With r2SCAN, we obtain for rhombohedral FeScF6 in R-3 (remark: doubtful) a harmonic average of the effective mass of holes over crystal directions of 1.894 mₑ.

Calculations on KLaO2 in P63/mmc with PBEsol yield a softest optical mode frequency at q = 0 (negative if unstable) of 35.54 cm-1, an average high-frequency dielectric constant of 3.754, a n_avg (long-wavelength limit, mean over directions) of 1.938 and a double refraction (ne − no) of -0.213.

With r2SCAN, we obtain for tetragonal CaZn2SSe2 in I-4m2 a formation enthalpy of -1.19 eV/atom.

Calculations on orthorhombic K2PtSe2 in Immm (+1.5% shear, axes [100] and [010]) with r2SCAN yield a total (electronic + ionic) dielectric constant of 9.0.

Calculations on monoclinic Ba2LaNbO6 in C2/m (uniaxial [100] strain of -1%) with HSE06 yield a softest optical mode frequency at q = 0 (negative if unstable) of 65.04 cm-1.

Calculations on trigonal WSnS2Se2 in P-3m1 with LDA yield a mean density of states in a window of roughly ±0.2 eV centred on EF of 0.249 states/eV per atom.

With PET-MAD-S 1.6+D3(BJ) (machine-learned potential), we obtain for rhombohedral AuPbAs in R3m an elastic modulus C44 of 4.45 GPa and a Poisson's ratio from the Hill-averaged bulk and shear moduli of 0.360.

Calculations on GaAlN2 in P3m1 (+2.4% biaxial strain in the (10-10) plane, other dimensions held) with LC-ωPBE yield a calculated direct band gap of 9.085 eV.

With optPBE-vdW, we obtain for tetragonal Ti2MoNbRu4 in P4/mmm a formation enthalpy of -0.33 eV/atom.

With HSE06, we obtain for tetragonal Ta2Ru in P4/mmm a formation enthalpy of -0.42 eV/atom.

Calculations on ScZrRuAu in P4mm (on the lattice of ScZrRuRh) with HSE06 yield a calculated band gap of 0.00 eV.

With LDA, we obtain for orthorhombic Mo3Rh5 in Amm2 a mean density of states in a window of roughly ±0.4 eV centred on EF of 0.800 states/eV per atom.

With PET-OMat-S (machine-learned potential), we obtain for rhombohedral Li3NbSeTe3 in R3m a formation enthalpy of -0.66 eV/atom.

Calculations on tetragonal magnesium boronitride (Mg3BN3) in P4/mmm with r2SCAN0 yield a calculated direct band gap of 2.524 eV.

With HSE12s, we obtain for orthorhombic Hf2ZrPt3Ni3Zn3 in Imm2 a calculated band gap of 0.00 eV.

With PBEsol, we obtain for SrCd3C4N8 in R-3m (remark: doubtful) a harmonic average of the effective mass of holes over crystal directions of 0.757 mₑ.

With r2SCAN, we obtain for monoclinic MgSnHg2S4 in Cm (remark: without LO-TO splitting) a highest Γ-point phonon frequency of 319 cm-1.

Calculations on hexagonal Ti2RhPtSi2 in P-6m2 with MS-PBEl yield a V/N of 14.3 A^3/atom.

Calculations on CaRhSn in P4/nmm with HSE06 yield a formation enthalpy of -0.79 eV/atom.

Calculations on tetragonal La3O4Cl in P4/mmm with PBEsol (remark: doubtful) yield a harmonic average of the effective mass of holes over crystal directions of 1.849 mₑ.

Calculations on trigonal Ca2MgO3 in P-3m1 with HSE06 yield a calculated direct band gap of 5.994 eV.

Calculations on tetragonal Li2AgAsS4 in I-42m with HSE06+BSE yield an electron–hole binding energy of the lowest direct excitonic state of 0.591 eV and an excitation energy of the lowest-lying bright excitonic state of 2.603 eV.

Calculations on CuAg2Sn in I4/mmm with r2SCAN yield a mean density of states in a window of roughly ±0.2 eV centred on EF of 0.262 states/eV per atom.

Calculations on trigonal RuCu4Al3 in P3m1 with MACE-MPA-0 (machine-learned potential) yield a compression modulus of 122 GPa.

Calculations on orthorhombic Ba3Ca4O7 in Immm with r2SCAN yield a ρ of 4.720 g/cm3, an avg. NN distance rNN of 2.468 Å, an a of 3.616 Å, a b-axis length of 5.184 Å, a cell parameter along the c axis of 25.69 Å and an average of the 6 shortest interatomic distances from the Ca site of 2.545 Å.

Calculations on monoclinic Fe2Pt2Al in C2/m with PBEsol yield a net spin moment of 1.11 Bohr magnetons per atom.

With r2SCAN+D3(BJ), we obtain for rhombohedral InGa3Te2Se2 in R3m (-0.5% (0001) biaxial strain) an εzz (z normal to the (0001) plane) of 0.329 %.

Calculations on CsRbCa2P2 in P4mm with PET-OMat-S (machine-learned potential) yield an elastic modulus C44 of 5.94 GPa, a Poisson's ratio from the Hill-averaged bulk and shear moduli of 0.290, a longitudinal sound velocity vl (polycrystalline) of 3.547 km s⁻¹, a polycrystalline transverse sound velocity of 1.928 km s⁻¹ and a Debye temperature ΘD from the average sound velocity of 196.7 K.

With SOGGA11, we obtain for cubic Ba2AuP in Fm-3m an effective mass of electrons of 0.15 mₑ.

With r2SCAN+SOC, we obtain for monoclinic Hf2ZrTi3N6 in C2/m (uniaxial [100] strain of -1.6%) a mean density of states in a window of roughly ±0.4 eV centred on EF of 0.381 states/eV per atom, an energy difference ΔE with respect to the unstrained lattice of 3.451 meV per atom and a uniaxial stress σ (positive in tension) of -6.528 GPa.

Calculations on tetragonal KLiZnTe2 in I-4m2 with PET-OMAD-S (machine-learned potential) yield a compression modulus of 23 GPa.

Calculations on monoclinic CsVOBr4 in C2 with r2SCAN+D3(BJ)-ATM (remark: doubtful) yield an effective mass of electrons of 3.33 mₑ.